r2SCAN ΔSCF on r2SCAN+rVV10 geometries run on bare monoclinic HfO2(001), surface Hf atom (bonded to 6 O, and to O of the adsorbate; 1.2 Å below the adsorbate-free surface's top heavy atom) beside intact adsorbed CO2, coverage 0.95 per nm² (remark: its lab check passed, but had no case like this; the surface is metastable, as it has a lower form; its calibration, in a metal, may not carry over; less sure for a transition metal in a compound) finished: EB(Hf 4f7/2) (adsorbate-free surface E_vac = 0, calibrated to one experimental line) = 22.44 eV